| crystal | space group | system | functional | electron effective mass m* [mₑ] |
|---|---|---|---|---|
| TiZrLi4Si2O10 | No. 99 | - | LAK | 2.48 |
| CuLi2Br3 | No. 164 | - | PBE+D3(BJ) | 0.30 |
| octalithium stannate | No. 148 | - | PBE | 0.60 |
| Zn6MgO7 | No. 12 | +2.4% uniaxial deformation along [010] | PBEsol | 0.20 |